First-principles data

With BEEF-vdW, we obtain for a (110) slab of beta-BaZrF₆ (6.3 Å slab) an ionization potential (IP) of 8.40 eV.
Calculations on a (100) slab of NaAgF₂ (#12) (5.4 Å slab) with HSEsol yield an ionization potential (IP) of 6.84 eV.
With HSE06, we obtain for the (010) surface of MgHgS2 (Pna21) (12.2 Å film) an ionization potential (IP) of 6.72 eV.
With TASK, we obtain for a (001) slab of CdAs₂ (#92) (10.3 Å slab) an ionization potential (IP) of 4.57 eV.
With PBEsol, we obtain for a (100) slab of MgAg₂SiTe₄ (#121) (6.3 Å slab) (remark: doubtful: the cells may differ in a second way, such as a distortion that only some of them made, so their differences needn't come from the stated change) an ionization potential (IP) of 5.38 eV.
Calculations on a (100) slab of YWN₃ (#40) (5.6 Å slab) with TM yield an ionization potential (IP) of 4.26 eV.
Calculations on a (100) slab of LiZnPO₄ (#82) (11.8 Å slab) with HSE06 yield an ionization potential (IP) of 8.85 eV.
Calculations on the (100) surface of GaAlBAs3 (Imm2) (7.5 Å film) with HSE06 yield an ionization potential (IP) of 5.11 eV.
Calculations on a freestanding sheet of CdBr₂ with LDA yield an ionization potential (IP) of 7.46 eV.
With HISS, we obtain for the (010) surface of Ge3Se2Te (P21/m) (4.0 Å film) an ionization potential (IP) of 5.67 eV.
With r²SCAN, we obtain for a (100) slab of Ca₂MgS₃ (#71) (11.6 Å slab) an ionization potential (IP) of 4.77 eV.
With r²SCAN, we obtain for a (112̄0) slab of ordered In₀.₅Al₀.₅Sb (#160) (9.0 Å slab) an ionization potential (IP) of 4.98 eV.
With LDA, we obtain for the (11-20) surface of HgZn3S4 (P3m1) (9.6 Å film) an ionization potential (IP) of 5.93 eV.
With HSE03, we obtain for a (010) slab of Mg₂C₃ (#12) (14.0 Å slab) an ionization potential (IP) of 4.47 eV.
With EV93, we obtain for a freestanding sheet of AsSeCl (#12) (3L) an ionization potential (IP) of 5.57 eV.
Calculations on a (010) slab of CaMgF₄ (#15) (10.8 Å slab) with HSE06 yield an ionization potential (IP) of 10.75 eV.
Calculations on a freestanding sheet of CuC₃NH₄I (#2) (2L) with SOGGA yield an ionization potential (IP) of 4.28 eV.
Calculations on a (110) slab of Li₃NbO₄ (#31) (8.5 Å slab) with HSE06 yield an ionization potential (IP) of 7.48 eV.
With r2SCAN+D4, we obtain for a sheet of UB2O6 (C2/c) (2 layers) an ionization potential (IP) of 8.28 eV.
With PBEsol, we obtain for a (110) slab of elpasolite-type Cs₂NaAlF₆ (6.1 Å slab) an ionization potential (IP) of 6.96 eV.
Calculations on the (100) surface of Cd4HgSe5 (I-4m2) (8.6 Å film) with HSE06 yield an ionization potential (IP) of 6.13 eV.
Calculations on the (100) surface of In4AlP5 (I-4m2) (8.2 Å film) with r2SCAN+D4 yield an ionization potential (IP) of 5.51 eV.
With r²SCAN, we obtain for the (100) surface of SrB2C2 (P4/mbm) (13.5 Å film) an ionization potential (IP) of 4.14 eV.
With rSCAN, we obtain for a (100) slab of RhAsP (#4) (16.2 Å slab) an ionization potential (IP) of 5.35 eV.
With HSEsol, we obtain for a freestanding sheet of Si₂Se (#63) (3L) an ionization potential (IP) of 5.06 eV.
With vdW-DF2, we obtain for a (112̄0) slab of ordered Mg₀.₅Cd₀.₂₅Hg₀.₂₅Te (#156) (9.2 Å slab) an ionization potential (IP) of 5.50 eV.
Calculations on a freestanding sheet of Ge₂SnF₈ (#12) (1L) with rVV10 yield an ionization potential (IP) of 7.39 eV.
Calculations on a (100) slab of CdHg₂SeTe₂ (#44) (9.0 Å slab) with HISS+SOC yield an ionization potential (IP) of 5.68 eV.
Calculations on the (010) surface of GaAlPSb (Cm) (10.2 Å film) with HSE06 yield an ionization potential (IP) of 5.18 eV.
Calculations on a (010) slab of Sr₂Zn₃O₅ (#71) (8.4 Å slab) with r2SCAN+D3(BJ) yield an ionization potential (IP) of 4.51 eV.
With r2SCAN+rVV10, we obtain for the (11-20) surface of YScCu2O4 (P-3m1) (6.7 Å film) an ionization potential (IP) of 4.18 eV.
With r²SCAN, we obtain for a freestanding sheet of VPO₅ (#129) (2L) an ionization potential (IP) of 7.96 eV.